GGA-PBE gives Si5P6O25 (space group R-3, #148) (+1.2% biaxial strain parallel to (0001)) an energy relative to the unstrained cell of 1.325 meV/atom and a mean in-plane stress, positive in tension of 1.521 GPa. PET-OMAD-S (machine-learned potential) predicts that Ag2In (space group Pmm2, #25) (+1.2% biaxial strain parallel to (100)) has an energy relative to the unstrained cell of 1.629 meV/atom and a mean in-plane stress, positive in tension of 1.110 GPa. rigid-ion Morse (force field) gives ilmenite-type magnesium metatitanate (+2% biaxial strain parallel to (0001)) an energy relative to the unstrained cell of 10.29 meV/atom and a mean in-plane stress, positive in tension of 7.567 GPa. r²SCAN predicts that H2Mg2SiO5 (space group Imm2, #44) (+2% biaxial strain parallel to (001)) has an energy relative to the unstrained cell of 4.072 meV/atom and a mean in-plane stress, positive in tension of 3.011 GPa. GGA-PBEsol predicts that silver orthoborate (space group R32, #155) (under uniaxial strain of +2.4% in the [0001] direction, other dimensions fixed) has an energy relative to the unstrained cell of 1.293 meV/atom and a uniaxial stress, positive in tension of 1.685 GPa. GFN1-xTB (tight binding) gives MoSSe (space group P-6m2, #187) (ε_[1-100] = -2.4%, uniaxial) (remark: doubtful: it relaxed to a cell whose proportions differ from the given one's by over 8%) an energy relative to the unstrained cell of 4.596 meV/atom and a uniaxial stress, positive in tension of -3.307 GPa. GGA-PBE gives MgCd2S3 (space group P63mc) (+1% biaxial strain in the (10-10) plane) an energy relative to the unstrained cell of 1.004 meV/atom and a mean in-plane stress, positive in tension of 0.764 GPa. PET-OMat-S+D3(BJ) (machine-learned potential) gives CdSiMoO6 (space group P312, #149) (ε_[1-100] = +1.2%, uniaxial) an energy relative to the unstrained cell of 1.049 meV/atom and a uniaxial stress, positive in tension of 2.486 GPa. GGA-PBE predicts that PZO (space group Amm2, #38) (under +1.12% shear between [001] and [010]) has an energy relative to the unstrained cell of 0.156 meV/atom and a shear stress of 0.296 GPa. PET-OMat-S (machine-learned potential) predicts that Ga3Al3As5Sb (space group P3m1) (+1% biaxial strain in the (0001) plane) has an energy relative to the unstrained cell of 2.183 meV/atom and a mean in-plane stress, positive in tension of 1.373 GPa. SevenNet-l3i5 (machine-learned potential) gives Ti2NbN3 (space group Immm, #71) (+1.5% biaxial strain parallel to (001)) an energy relative to the unstrained cell of 6.452 meV/atom and a mean in-plane stress, positive in tension of 6.835 GPa. SevenNet-l3i5 (machine-learned potential) predicts that SnGeSi2O8 (space group P2/m, #10) (+1.5% equibiaxial strain in (001), other strain components zero) has an energy relative to the unstrained cell of 7.223 meV/atom and a mean in-plane stress, positive in tension of 7.951 GPa. Tersoff (force field) predicts that a 2D form of carbon (-1.5% equibiaxial in-plane strain) has an energy relative to the unstrained cell of 14.94 meV/atom and a mean in-plane stress, positive in tension of -6.147 N/m. EAM (force field) gives FePtNi6 (space group P4/mmm, #123) (ε_[001] = +1.5%, uniaxial) an energy relative to the unstrained cell of 0.712 meV/atom and a uniaxial stress, positive in tension of 1.409 GPa. EAM (force field) predicts that Co2AgCu2 (space group R-3m) (+2.4% biaxial strain in the (0001) plane, other dimensions held) has an energy relative to the unstrained cell of 12.69 meV/atom and a mean in-plane stress, positive in tension of 6.228 GPa. PET-OMAD-S (machine-learned potential) predicts that Cd3STe2 (space group I-4m2, #119) (+2% equibiaxial strain in (100), other strain components zero) has an energy relative to the unstrained cell of 7.648 meV/atom and a mean in-plane stress, positive in tension of 1.913 GPa. PET-OMat-S (machine-learned potential) predicts that Zr2TiC (space group P6_3/mmc, #194) (+0.8% biaxial strain parallel to (0001)) has an energy relative to the unstrained cell of 1.959 meV/atom and a mean in-plane stress, positive in tension of 2.296 GPa. MACE-MPA-0 (machine-learned potential) gives In4PAs2Sb (space group Amm2, #38) (ε_[010] = +0.8%, uniaxial) an energy relative to the unstrained cell of 0.307 meV/atom and a uniaxial stress, positive in tension of 0.402 GPa. SevenNet-0 (machine-learned potential) predicts that silver tetrathiophosphate (space group Pmn2_1, #31) (+3.6% biaxial strain parallel to (001)) has an energy relative to the unstrained cell of 10.18 meV/atom and a mean in-plane stress, positive in tension of 1.851 GPa. GGA-PBEsol predicts that KLaZrTiO6 (space group I-4, #82) (+3% biaxial strain parallel to (001)) has an energy relative to the unstrained cell of 20.17 meV/atom and a mean in-plane stress, positive in tension of 8.420 GPa. GGA-PBE gives Ni6InAs (space group P4/mmm, #123) (-0.5% biaxial strain parallel to (001)) an energy relative to the unstrained cell of 0.458 meV/atom and a mean in-plane stress, positive in tension of -1.089 GPa. GGA-PBEsol gives CdZn2S2Se (space group I-4m2, #119) (ε_[100] = +2%, uniaxial) an energy relative to the unstrained cell of 1.783 meV/atom and a uniaxial stress, positive in tension of 1.399 GPa. GGA-PBE gives Al3P2As (space group P3m1, #156) (ε_[0001] = +1.5%, uniaxial) an energy relative to the unstrained cell of 2.060 meV/atom and a uniaxial stress, positive in tension of 2.049 GPa. MACE-MPA-0+D3(BJ) (machine-learned potential) predicts that ordered Hf0.25Zr0.75O2 (space group Pm, #6) (+1.2% biaxial strain parallel to (001)) has an energy relative to the unstrained cell of 2.784 meV/atom and a mean in-plane stress, positive in tension of 3.020 GPa.